{"formula": "BH2Cl adsorbed on Mo(110)", "xc": "rev-vdW-DF2", "d_min(B–Mo), adsorbate B to surface Mo [Å]": 2.29, "d_min(H–Mo), adsorbate H to surface Mo [Å]": 1.96, "d_min(Cl–Mo), adsorbate Cl to surface Mo [Å]": 2.54, "B–H bond distance in the adsorbate [Å]": 1.28, "B–Cl bond distance in the adsorbate [Å]": 1.89}